Computed values

Within HSE06 on r2SCAN geometries, an O atom (bonded to 1 In, 1 Ga and 1 Zn; 2.57 Å from the defect) at an O vacancy holding one H (charge -1; as H on metal; the missing O was bonded to 2 In and 2 Zn; nearest metals Zn at 1.7 Å, Zn at 1.9 Å, In at 2.7 Å, In at 2.7 Å and Ga at 3.2 Å) in a-InGaZnO4 model prepared by cooling at 270 K/ps (remark: such values missed their lab check; a learned potential made the glass; metals trap two of the electrons, and in HSE06 such forms are almost never as stable as charge +1; includes a lasting rearrangement of the glass) is found to have a quadrupole coupling C_Q of ¹⁷O of -3.42 MHz.